DFT results

crystal; system; functional; remark; E_sol vs. Y2O3 (bixbyite, consumed) and HfO2 (monoclinic, released) [eV per Y]
substrate-free Hf0.5Zr0.5O2 film 6 cation layers thick, cut parallel to the (101) plane of the tetragonal P42/nmc crystal; indexed on a 3.6 × 3.6 × 5.2 Å cell, Hf and Zr in alternate planes, 1×2 cell, bare, doped with 2 Y for Hf and 1 O vacancy per 90 Å² cell, dopants in the middle layers; PBEsol on r2SCAN+rVV10 geometries; not checked against measurements; -0.195